## Cl_i at the Si0.5Ge0.5/Ge(001) heterointerface, 1.55×10¹⁴ per cm²
HSE06 results
remark: the alloy is an ordered stand-in
energy of the interstitial configuration in the interior of germanium, measured from the primary interface site: 0.21 eV
ΔE (interface interstitial minus main interface site): 0.00 eV
energy of the interstitial configuration in the interior of the Si0.5Ge0.5 layer, measured from the primary interface site: -0.01 eV

## Mn in place of Al, Ga or In at the interface of In0.5Al0.5P on In0.5Ga0.5P(001), 1.55×10¹⁴ per cm²
r2SCAN results
E_rel (In site, In0.5Ga0.5P interior, main interface site = 0): 0.10 eV
E_rel (Ga site, In0.5Ga0.5P interior, main interface site = 0): -0.02 eV
ΔE vs. main interface site (Ga site, In0.5Ga0.5P atomic layer 8): -0.01 eV
energy on the In site in the fourth atomic layer of In0.5Ga0.5P relative to the main interface site: 0.11 eV
energy on the Ga site in the fourth atomic layer of In0.5Ga0.5P relative to the main interface site: 0.00 eV
energy at the Ga site in the second atomic layer of In0.5Ga0.5P relative to the main interface site: 0.02 eV

## substitutional Sb on Ge or Si sites at the Ge/Si0.25Ge0.75(001) interface, 1.59×10¹⁴ per cm²
r2SCAN results
remark: the alloy is an ordered stand-in
substitutional impurity energy in the first atomic plane of germanium, referenced to the principal interfacial site: 0.02 eV
energy with respect to the main interfacial site when replacing Ge in the germanium interior: 0.03 eV

## As in place of Si at the interface of SiO2 on Si(111), abrupt model, 1.95×10¹⁴ per cm²
r2SCAN results
remark: energies inside the oxide are probably several eV too high; an idealized interface; this method failed its lab check
energy with respect to the main interfacial site when replacing Si in the silicon interior: 0.12 eV
relative energy ΔE (Si site, Si atomic layer 6, main interface site = 0): 0.16 eV
energy for Si-site substitution in the third atomic layer of Si with respect to the main interfacial site: 0.19 eV
site energy when replacing a host atom in the second silicon atomic layer, with the main interface site taken as zero: 0.00 eV
substitutional impurity energy in the first atomic plane of silicon, referenced to the principal interfacial site: 1.65 eV
E_rel (Si site, SiO2 interior, main interface site = 0): 6.47 eV

## Al occupying the Si site at the SiO2/Si(001) boundary, abrupt model, 1.69×10¹⁴ per cm²
r2SCAN results
remark: energies inside the insulator are largely the cost of charging the slab; an idealized interface; this method failed its lab check
energy with respect to the main interfacial site when replacing Si in the silicon interior: 1.18 eV
relative energy ΔE (Si site, Si atomic layer 6, main interface site = 0): 1.13 eV
energy for Si-site substitution in the third atomic layer of Si with respect to the main interfacial site: 1.10 eV
substitutional impurity energy in the first atomic plane of silicon, referenced to the principal interfacial site: 0.00 eV
E_rel (Si site, SiO2 interior, main interface site = 0): 1.96 eV

## Pt dopant on the interfacial W site of the WSi2(110)/Si(001) contact, 1.12×10¹⁴ per cm²
HSE06 results
remark: another sort of site lies lower; an idealized interface; the same calculation in r2SCAN failed its lab check
interface Si-site substitution energy relative to the main interface site: -0.09 eV
energy at the W site in the second atomic layer of WSi2 relative to the main interface site: 0.00 eV
E_rel (W site, WSi2 interior, main interface site = 0): 2.68 eV

## sodium interstitial defect at the interface of SiO2 with silicon (001), graded model, 1.69×10¹⁴ per cm²
r2SCAN results
remark: energies inside the insulator are largely the cost of charging the slab; a lone dopant may differ; an idealized interface; this method failed its lab check
energy of the interstitial configuration in the interior of silicon, measured from the primary interface site: 2.64 eV
ΔE (interface interstitial minus main interface site): 0.00 eV
energy of the interstitial configuration in the interior of the SiO2 layer, measured from the primary interface site: 1.31 eV

## P_Ge or P_Si at the Si0.5Ge0.5/Si(111) interface, 1.95×10¹⁴ per cm²
r2SCAN results
remark: the alloy is an ordered stand-in
E_rel (Ge site, Si0.5Ge0.5 interior, main interface site = 0): 0.12 eV

## B occupying the Si site at the SiO2/Si(111) boundary, abrupt model, 1.95×10¹⁴ per cm²
HSE06 results
remark: energies inside the insulator are largely the cost of charging the slab; an idealized interface; this method failed its lab check
energy with respect to the main interfacial site when replacing Si in the silicon interior: 0.42 eV
site energy when replacing a host atom in the second silicon atomic layer, with the main interface site taken as zero: 0.00 eV

## La_Ni at the NiSi2(001)/Si(001) interface, 1.69×10¹⁴ per cm²
r2SCAN results
remark: another sort of site lies lower; a lone dopant may differ; an idealized interface; this method failed its lab check
ΔE (interface interstitial minus main interface site): -0.74 eV
interface Ni-site substitution energy relative to the main interface site: 0.00 eV
E_rel (Ni site, NiSi2 interior, main interface site = 0): 3.32 eV
E_rel (Si site, NiSi2 interior, main interface site = 0): 2.74 eV

## Co in place of Ti at the interface of Ti5Si3(0001) on Si(111), 1.95×10¹⁴ per cm²
r2SCAN results
remark: another sort of site lies lower; a nearly equal site gives another shift; the contact is strongly strained; an idealized interface; this method failed its lab check
energy with respect to the main interfacial site when replacing Si in the silicon interior: 2.06 eV
ΔE (interface interstitial minus main interface site): -0.44 eV
relative energy when substituting for Ti in the first Ti5Si3 atomic layer (main interface site = 0): 0.00 eV
relative energy ΔE at the substitutional Ti site in the third atomic layer of Ti5Si3 (main interface site taken as zero): 0.34 eV
energy of the interstitial configuration in the interior of the Ti5Si3 layer, measured from the primary interface site: 0.12 eV

## B in place of Si at the interface of TiSi(010) on Si(110), 1.59×10¹⁴ per cm²
HSE06 results
remark: the contact is strongly strained; an idealized interface; the same calculation in r2SCAN failed its lab check
energy with respect to the main interfacial site when replacing Si in the silicon interior: 1.48 eV
energy for Si-site substitution in the third atomic layer of Si with respect to the main interfacial site: 0.83 eV
relative energy when substituting for Si in the first TiSi atomic layer (main interface site = 0): 0.00 eV
E_rel (Si site, TiSi interior, main interface site = 0): 0.57 eV

## boron occupying the germanium site at the interface of GaAs grown on (110)-oriented germanium, 1.46×10¹⁴ per cm²
r2SCAN results
energy with respect to the main interfacial site when replacing Ge in the germanium interior: -0.04 eV
relative energy when replacing Ge in the 4th Ge atomic layer (main interface site taken as zero): -0.03 eV
site energy when replacing a host atom in the second germanium atomic layer, with the main interface site taken as zero: 0.00 eV
substitutional impurity energy in the first atomic plane of germanium, referenced to the principal interfacial site: 0.02 eV

## Sn in place of Ge or Si at the interface of Si0.5Ge0.5 on Si(110), 1.19×10¹⁴ per cm²
r2SCAN results
remark: the alloy is an ordered stand-in
E_rel (Ge site, Si0.5Ge0.5 interior, main interface site = 0): 0.04 eV
E_rel (Si site, Si0.5Ge0.5 interior, main interface site = 0): 0.01 eV

## interstitial O at the Al(001)/Ge(001) interface, 1.55×10¹⁴ per cm²
r2SCAN results
remark: an idealized interface; this method failed its lab check
energy of the interstitial configuration in the interior of germanium, measured from the primary interface site: 2.37 eV
ΔE (interface interstitial minus main interface site): 0.00 eV
interface Al-site substitution energy relative to the main interface site: -0.10 eV
energy of the interstitial configuration in the interior of aluminum, measured from the primary interface site: 0.07 eV

## interstitial O at the WSi2(110)/Si(001) interface, 1.12×10¹⁴ per cm²
HSE06 results
remark: another sort of site lies lower; an idealized interface; the same calculation in r2SCAN failed its lab check
energy of the interstitial configuration in the interior of silicon, measured from the primary interface site: 0.67 eV
ΔE (interface interstitial minus main interface site): 0.00 eV
energy of the interstitial configuration in the interior of the WSi2 layer, measured from the primary interface site: 4.48 eV

## nickel replacing titanium at the interface of C54 TiSi2(010) on Si(001), 1.35×10¹⁴ per cm²
r2SCAN results
remark: another sort of site lies lower; the contact is strongly strained; an idealized interface; this method failed its lab check
energy of the interstitial configuration in the interior of silicon, measured from the primary interface site: 1.38 eV
ΔE of X_Ti in the first C54-TiSi2 atomic layer vs. the main interface site: 0.00 eV
substitutional impurity energy in the first atomic plane of silicon, referenced to the principal interfacial site: -1.27 eV
energy change on moving the impurity from the main interface site to a substitutional Ti site in the second atomic plane of C54-TiSi2: 0.15 eV
energy relative to the main interface site for a dopant substituting for Ti in the 3rd atomic layer of C54-TiSi2: 0.78 eV
substitutional impurity energy on the Ti site in bulk C54-TiSi2, relative to the main interface site: 1.31 eV

## Li_i at the Si0.5Ge0.5/Si(110) heterointerface, 1.19×10¹⁴ per cm²
r2SCAN results
remark: the alloy is an ordered stand-in
energy of the interstitial configuration in the interior of silicon, measured from the primary interface site: 0.08 eV
ΔE (interface interstitial minus main interface site): 0.00 eV
energy of the interstitial configuration in the interior of the Si0.5Ge0.5 layer, measured from the primary interface site: -0.01 eV

## HfN(111)//GaN(0001) interface, Zn on Ga site, 2.85×10¹⁴ per cm²
HSE06 results
remark: another sort of site lies lower; a lone dopant may differ; an idealized interface; the same calculation in r2SCAN failed its lab check on Si and Ge
E_rel (Ga site, GaN interior, main interface site = 0): 1.47 eV
relative energy ΔE at the substitutional Ga site in the third atomic layer of GaN (main interface site taken as zero): 0.61 eV
relative energy when substituting for Ga in the first GaN atomic layer (main interface site = 0): 0.00 eV
energy at the Hf site in the second atomic layer of HfN relative to the main interface site: -0.35 eV

## HfN(111)//GaN(0001) interface, C on N site, 2.85×10¹⁴ per cm²
r2SCAN results
remark: a lone dopant may differ; an idealized interface; this method failed its lab check on Si and Ge
E_rel (N site, GaN interior, main interface site = 0): 1.90 eV
E(N site, 6th atomic layer of GaN) − E(main interface site): 1.74 eV
energy on the N site in the fourth atomic layer of GaN relative to the main interface site: 1.55 eV
energy at the N site in the second atomic layer of GaN relative to the main interface site: 1.11 eV
relative energy ΔE at the substitutional N site in the third atomic layer of HfN (main interface site taken as zero): 0.00 eV
E_rel (N site, HfN interior, main interface site = 0): -0.33 eV

## B_Ge or B_Si at the Si0.5Ge0.5/Si(001) interface, 1.69×10¹⁴ per cm²
r2SCAN results
remark: the alloy is an ordered stand-in
energy at the Si site in the second atomic layer of Si0.5Ge0.5 relative to the main interface site: 0.01 eV
E_rel (Ge site, Si0.5Ge0.5 interior, main interface site = 0): -0.04 eV
E_rel (Si site, Si0.5Ge0.5 interior, main interface site = 0): -0.05 eV

## Sb occupying the Si site at the SiO2/Si(001) boundary, abrupt model, 1.69×10¹⁴ per cm²
r2SCAN results
remark: a nearly equal site gives another shift; energies inside the oxide are probably several eV too high; an idealized interface; this method failed its lab check
energy with respect to the main interfacial site when replacing Si in the silicon interior: -0.13 eV
relative energy ΔE (Si site, Si atomic layer 6, main interface site = 0): -0.08 eV
energy for Si-site substitution in the third atomic layer of Si with respect to the main interfacial site: 0.00 eV
site energy when replacing a host atom in the second silicon atomic layer, with the main interface site taken as zero: 0.09 eV
substitutional impurity energy in the first atomic plane of silicon, referenced to the principal interfacial site: 2.25 eV
E_rel (Si site, SiO2 interior, main interface site = 0): 4.99 eV

## C_Ge or C_Si at the Si0.5Ge0.5/Si(110) interface, 1.19×10¹⁴ per cm²
HSE06 results
remark: the alloy is an ordered stand-in
energy with respect to the main interfacial site when replacing Si in the silicon interior: 0.09 eV
site energy when replacing a host atom in the second silicon atomic layer, with the main interface site taken as zero: 0.03 eV
substitutional impurity energy in the first atomic plane of silicon, referenced to the principal interfacial site: 0.00 eV
E_rel (Ge site, Si0.5Ge0.5 interior, main interface site = 0): 0.12 eV

## H as an interstitial at the interface of PtSi(110) on Si(111), 1.3×10¹⁴ per cm²
r2SCAN results
remark: another sort of site lies lower; a lone dopant may differ; an idealized interface; this method failed its lab check
energy of the interstitial configuration in the interior of silicon, measured from the primary interface site: 1.41 eV
ΔE (interface interstitial minus main interface site): 0.00 eV
interface Pt-site substitution energy relative to the main interface site: -0.13 eV
energy of the interstitial configuration in the interior of the PtSi layer, measured from the primary interface site: 1.15 eV
E_rel (Si site, PtSi interior, main interface site = 0): 0.73 eV
E_rel (Pt site, PtSi interior, main interface site = 0): 0.78 eV